First-principles data

Calculations on La₂YScO₆ (R3) with mTASK yield a conduction-band effective mass of 1.71 mₑ. With r2SCAN meta-GGA, we obtain for aluminum vanadate (AlVO₄) (Cmcm) (remark: doubtful) a conduction-band effective mass of 2.40 mₑ. Calculations on a sheet of GaCl (C2/m) (3 layers) with r2SCAN+D4 (remark: doubtful) yield a conduction-band effective mass of 0.51 mₑ. Calculations on PtI3 (C2/c) with DFT (PBEsol) (remark: doubtful: the gap is so narrow that the bands may be inverted) yield a conduction-band effective mass of 0.31 mₑ. Calculations on Ca₅MgTe₄S₂ (C2/m) with r2SCAN+D3(BJ) (remark: doubtful) yield a conduction-band effective mass of 0.41 mₑ. With vdW-DF-C09, we obtain for demicheleite-(Cl) (bismuth sulfochloride) (Pnma) a conduction-band effective mass of 0.99 mₑ. Calculations on CaCu₃SiGe₃O₁₂ (R3̄) with DFT-LDA (remark: doubtful) yield a conduction-band effective mass of 4.73 mₑ. Calculations on CaMg5Se6 (P31m) with r2SCAN meta-GGA yield a conduction-band effective mass of 0.23 mₑ. Calculations on ScInS₂ (P6₃/mmc) with DFT (PBEsol) (remark: doubtful: the gap is so narrow that the bands may be inverted) yield a conduction-band effective mass of 0.38 mₑ. With r2SCAN+D3(BJ), we obtain for a sheet of HfPt2S3Se3 (Cm) (2 layers) a conduction-band effective mass of 0.79 mₑ. With HISS, we obtain for a sheet of ScBi₂SbSe₆ (Cm) (1L nanosheet) a conduction-band effective mass of 0.21 mₑ. With r2SCAN meta-GGA, we obtain for SrAg₂Te₂ (P3̄m1) a conduction-band effective mass of 0.14 mₑ.